formula  case  method  remark  Ea(from adsorbed state, 250 °C) in the Arrhenius rate law [eV]  log10 of the rate constant from the adsorbed state in s⁻¹ at 250 °C  log kb (base 10, backward reaction, s⁻¹) at 250 °C  log10 of the reaction probability per impingement at T = 250 °C
(101) surface of α-cristobalite SiO₂ with 4.9 Si–H bonds per nm²  reaction Si-H* + SiMe3(NMe2) → Si-NMe2* + SiHMe3 (SiMe3(NMe2) = (dimethylamino)trimethylsilane), 1.63 nm² surface unit cell, gas-phase pressure of 10 Pa  transition-state theory on ωB97M-V//r2SCAN+rVV10  r2SCAN+rVV10 missed its lab check on sticking probabilities  1.51  -4.5  -7.2  -17.8